Q: What does PBEsol give for Sn2Si3C4Ge (P3m1, no. 156) (remark: doubtful: it includes the strain energy of another functional's geometry)?
A: The E_form is 0.18 eV atom⁻¹.

Q: What does LDA give for ZrI4 (zirconium tetraiodide) (P-43m, no. 215) (ε_biax = +1% in the (001) plane)?
A: The cell volume per atom is 42.3 Å³ per atom.

Task: estimate the PBEsol result for Ca3Ag3P2As (P-6, no. 174).
Answer: E_form -0.81 eV atom⁻¹

Task: estimate the PBE+U result for Pb2CuTeO6 (I4/m, no. 87) (+2% equibiaxial strain in (001), other strain components zero).
Answer: net spin moment 0.10 μB/atom

Q: What does PBEsol give for IrCoSi2 (P21, no. 4) (+2.4% axial strain along [001] at fixed cross-section)?
A: The average distance from each atom to its closest neighbor is 2.375 Å, the minimum first-shell coordination distance d_min of Ir is 2.399 Å and the maximum first-shell Ir–neighbour separation r_max is 2.889 Å.

Q: What does PET-MAD-S 1.6 (machine-learned potential) give for Cu4SnP4 (P-43m)?
A: The VRH shear modulus G is 19.14 GPa, the VRH Young's modulus is 53.53 GPa, the second-order elastic constant C11 is 107.1 GPa, the second-order elastic constant C12 is 78.27 GPa, the second-order elastic constant C44 is 23.13 GPa and the VRH Poisson's ratio is 0.399.

Q: What does PET-OMAD-S (machine-learned potential) give for WMo3C4 (P63/mmc) (-1.2% biaxial strain in the (0001) plane)?
A: The cell volume per atom is 10.1 Å³ per atom.

Task: estimate the PBE result for Tl2VCS (P-6m2, no. 187).
Answer: E_form 0.28 eV atom⁻¹

Task: estimate the PBE+D3(BJ) result for beta-silicon nitride (starting from the P63 structure).
Answer: total-energy difference E − E_I-43d -58.03 meV atom⁻¹

Q: What does HSE06@PBE give for Al3P2As (P3m1) (+1.12% shear strain between [11-20] and [1-100])?
A: The calculated minimum vertical band gap is 3.180 eV.

Q: What does r2SCAN give for Ta3VO10 (Pm, no. 6)?
A: The electron band mass is 2.55 m_e.

Q: What does GFN1-xTB (tight binding) give for bulk Janus 3R-MoSSe (-3% equibiaxial strain in (0001), other strain components zero) (remark: doubtful: it relaxed to a cell whose proportions differ from the given one's by over 8%)?
A: The strain energy is 19.10 meV atom⁻¹ and the mean in-plane stress σ∥ (positive = tensile) is -5.830 GPa.